With r2SCAN meta-GGA, we obtain for Ag6AuF12 (P-1, No. 2) a mean Bader effective charge QB of Ag of 1.04 e, a mean Bader effective charge QB of Au of 1.54 e and a mean Bader effective charge QB of F of -0.65 e. With r2SCAN+rVV10, we obtain for C10H11NO4S (P-1, No. 2) a mean Bader effective charge QB of C of 0.18 e, a mean Bader effective charge QB of H of 0.12 e, a mean Bader effective charge QB of O of -0.87 e, a mean Bader effective charge QB of N of 0.36 e and a mean Bader effective charge QB of S of 0.03 e. With r2SCAN meta-GGA, we obtain for Li3Y2AlS6 (C2/m, No. 12) a mean Bader effective charge QB of Li of 0.91 e, a mean Bader effective charge QB of Y of 2.02 e, a mean Bader effective charge QB of Al of 2.35 e and a mean Bader effective charge QB of S of -1.52 e. With r2SCAN meta-GGA, we obtain for Bi2ZnSnO6 (P2_1/c, No. 14) a mean Bader effective charge QB of Bi of 1.95 e, a mean Bader effective charge QB of Zn of 1.38 e, a mean Bader effective charge QB of Sn of 2.51 e and a mean Bader effective charge QB of O of -1.30 e. With r2SCAN+rVV10, we obtain for Cs8Sb2Po (Immm, No. 71) a mean Bader effective charge QB of Cs of 0.65 e, a mean Bader effective charge QB of Sb of -1.89 e and a mean Bader effective charge QB of Po of -1.44 e. With r2SCAN meta-GGA, we obtain for Ca3PdSi3 (C2/m) a mean Bader effective charge QB of Ca of 1.35 e, a mean Bader effective charge QB of Pd of -1.00 e and a mean Bader effective charge QB of Si of -1.02 e. With r2SCAN+rVV10, we obtain for La5RuBi2 (Pnma) a mean Bader effective charge QB of La of 1.09 e, a mean Bader effective charge QB of Ru of -2.04 e and a mean Bader effective charge QB of Bi of -1.70 e. With r2SCAN+rVV10, we obtain for K3TlNp2S6 (C2/m) a mean Bader effective charge QB of K of 0.81 e, a mean Bader effective charge QB of Tl of 0.54 e, a mean Bader effective charge QB of Np of 2.03 e and a mean Bader effective charge QB of S of -1.17 e.